Simulation summary

rev-vdW-DF2//r2SCAN+rVV10 gives the reaction [C2H3O2]* + Ru(chd)(CO)3 → [C2H3O2]Ru(chd)(CO)2* + CO (Ru(chd)(CO)3 = tricarbonyl(1,3-cyclohexadiene)ruthenium) at a full inhibitor layer of acetic acid (bound by AcOH → C2H3O2* + ½ H2; 6.7 per nm²) on clean copper (111) surface (1.48 nm² cell) (remark: not checked against measurements) a ΔE_rxn (separated reactants → adsorbed products) of 1.19 eV and an overall energy change of reaction from isolated reactants to isolated products of 1.19 eV.
transition-state theory on optB88-vdW//r2SCAN+rVV10 predicts that the reaction Si(OH)(OtBu)3 → Si(OH)(OtBu)2* + OtBu* (Si(OH)(OtBu)3 = tris(tert-butoxy)(hydroxy)silane) at a full inhibitor layer of aniline (bound by aniline → C6H6N* + ½ H2; 2.7 per nm²) on bare W(110) (1.48 nm² cell, gas at 10 Pa) (remark: not checked against measurements; from a constrained structure, not a true saddle; the final products' energy is unknown; with estimated vibrations) has a log10(net TOF / s⁻¹) at 150 °C, without competing reactions of -59.7, a log10(net TOF / s⁻¹) at 250 °C, without competing reactions of -49.1 and a log10(net TOF / s⁻¹) at 350 °C, without competing reactions of -41.9.
transition-state theory on r2SCAN+rVV10 predicts that the reaction Ru(cymene)(chd) → Ru(cymene)* + chd* (Ru(cymene)(chd) = (1,3-cyclohexadiene)(p-cymene)ruthenium) at a full inhibitor layer of acetylacetone (enol) (bound by Hacac → C5H7O2* + ½ H2; 3.4 per nm²), less one molecule per cell, on bare TiN(100) slab (1.78 nm² cell, gas at 10 Pa) (remark: not checked against measurements; from a constrained structure, not a true saddle; its electronic state is in doubt; with estimated vibrations) has a lg(A/s⁻¹) for the forward reaction of the adsorbed reactant, T = 250 °C of 12.6 and a lg(k/s⁻¹) for the reaction starting from the adsorbed state, 250 °C of -33.8.
r2SCAN+rVV10 predicts that a full inhibitor layer of butanethiol (bound by BuSH → C4H9S* + ½ H2) on Ru(0001) with 1 ML of H in fcc hollow sites (1.57 nm² cell, 4.4 molecules per nm²) (remark: the full layer is unfavourable at 200 °C and 100 Pa; this layer may not form) has a largest opening diameter after removal of the most weakly bound molecule of 1.1 angstrom.
transition-state theory on r2SCAN+rVV10 gives the reaction MoF6 → MoF5* + F* on aminated m-HfO2(001) with 3.8 bridging NH2/nm² and 3.8 bridging OH/nm² (1.06 nm² cell, gas at 10 Pa) (remark: this method missed its lab check on sticking probabilities; other bonds change too; the slab has a lower form) a log kb (base 10, backward reaction, s⁻¹) at 250 °C of 3.4.
transition-state theory on optB88-vdW//r2SCAN+rVV10 predicts that (1,3-cyclohexadiene)(methylcyclopentadienyl)iridium adsorbed on a full inhibitor layer of (dimethylamino)trimethylsilane (bound by SiMe3(NMe2) + H* → SiC3H9* + C2H7N; 0.7 per nm²) on methylated a-SiO2 slab modeling SiOCH, bearing 2.8 Si-CH3 groups and 1.4 OH groups per nm² (1.45 nm² cell) (remark: not checked against measurements; one patch of a glass that a learned potential made; the slab may have a lower form; with estimated vibrations) has an activation energy for molecular desorption from the Arrhenius equation at 250 °C of 0.78 eV, a log10 of the rate constant for non-dissociative desorption in s⁻¹ at 150 °C of 9.0, a log10 of the rate constant for non-dissociative desorption in s⁻¹ at 250 °C of 10.8 and a log10 of the rate constant for non-dissociative desorption in s⁻¹ at 350 °C of 12.0.
rev-vdW-DF2//r2SCAN+rVV10 predicts that a full inhibitor layer of (dimethylamino)trimethylsilane (bound by SiMe3(NMe2) → SiC5H14N* + ½ H2) on bare cubic-phase TaN(100) with a distortion (1.54 nm² cell, 1.9 molecules per nm²) (remark: r2SCAN+rVV10 missed its lab check on layers' densities and losses; its electronic state is in doubt) has a mean reaction energy per molecule of -1.47 eV.